According to DFT (PBEsol), grain-boundary Si in fcc Al (Σ13 symmetric tilt, plane (510), axis [001]) (segregant areal density 0.82 nm^-2) (remark: the same calculation in r2SCAN missed its lab check) has a ΔE_seg of the lowest-energy segregation site vs. the most stable bulk Al site (negative = favourable) of -0.36 eV.